First-principles data

[DFT (PBE)] NiCoPd (P3m1), (11-20) surface, 6.6 Å film: average nearest-neighbor distance = 2.430 Å, separation of the film's two opposite outermost atomic planes = 5.535 Å, shortest interatomic distance d_min = 2.347 Å
[DFT (PBEsol)] CoCuAl (110) surface (F-43m), film thickness 3.9 Å: average nearest-neighbor distance = 2.359 Å, separation of the film's two opposite outermost atomic planes = 2.625 Å, shortest interatomic distance d_min = 2.350 Å